Computed values

| Crystal | Symmetry | System | Method | Remark | Result |
|---|---|---|---|---|---|
| SnZrSr2O6 | P4/mmm, no. 123 | - | SevenNet-l3i5 (machine-learned potential) | - | cell volume per atom 14.3 Å3/atom |
| TaScCa2O6 | Pmm2, no. 25 | - | DFT (PBE) | without LO-TO splitting | highest-frequency Γ mode without LO–TO splitting 787 cm^-1 |
| Pd10YNa | P6/mmm, no. 191 | -0.8% uniaxial strain along [0001] | DFT (PBE) | - | average DOS within approximately ±0.4 eV of the Fermi level 0.813 states/eV per atom |
| Sn5MgO6 | - | two-dimensional crystal | HSE06@PBE | - | calculated bandgap energy 3.59 eV |
| MoWN2 | Pmm2, no. 25 | -0.75% uniaxial strain along [100] | SevenNet-0 (machine-learned potential) | - | E(ε) − E(0) 0.564 meV atom⁻¹; stress along the uniaxial loading direction (positive for tension) -2.337 GPa |
| As4SeO | Pc, no. 7 | at 3 GPa | rev-vdW-DF2 | - | unit-cell parameter a 6.102 angstrom; unit-cell parameter b 10.50 angstrom; unit cell dimension c 3.738 angstrom; theoretical density 5.745 g/cm3; avg. NN distance r_NN 2.280 angstrom; shortest bond length from O to its first coordination sphere 1.733 angstrom |
| ScAlO3 | R32 | - | DFT-LDA | - | CBM effective mass 1.78 m_0 |
| CuSr2SbO6 | Fm-3m, no. 225 | - | DFT (PBEsol) | - | unit-cell parameter a 7.879 angstrom; theoretical density 6.199 g/cm3; avg. NN distance r_NN 2.126 angstrom; shortest bond length from Cu to its first coordination sphere 1.958 angstrom; longest Cu bond length in the first coordination shell 1.958 angstrom |